Computed values

Crystal & Case & Functional & Remark & Result \\
\hline
amorphous SiO2 of ordinary density, built by bond switching & one CO2 molecule & transition-state theory on r2SCAN+rVV10 & not checked against measurements; the glass is a bond-switching model; uncertain by an order of magnitude or more; a real film may be far more permeable & decadic logarithm of the gas permeability coefficient in mol/(m s Pa), low-concentration limit, 200 °C, median of 5 model cells -22.5; decadic logarithm of the gas permeability coefficient in mol/(m s Pa), low-concentration limit, 400 °C, median of 5 model cells -20.6; decadic logarithm of the gas permeability coefficient in mol/(m s Pa), low-concentration limit, 900 °C, median of 5 model cells -18.5 \\
organosilica glass (SiCOH) with Si:CH3 = 3:2 (model composition Si$_{27}$C$_{18}$O$_{45}$H$_{54}$) & one HCl molecule & transition-state theory on r2SCAN on r2SCAN+rVV10 geometries & not checked against measurements; the glass is a bond-switching model; uncertain by an order of magnitude or more; a real film may be far more permeable; in some cells one of the path's saddles is unconfirmed, so the barrier may be too low, or a lower path may be missing, or the top is approximate, as no saddle converged, or what the saddle joins is unconfirmed & decadic logarithm of the gas permeability coefficient in mol/(m s Pa), low-concentration limit, 200 °C, median of 5 model cells -17.8; decadic logarithm of the gas permeability coefficient in mol/(m s Pa), low-concentration limit, 400 °C, median of 5 model cells -16.7 \\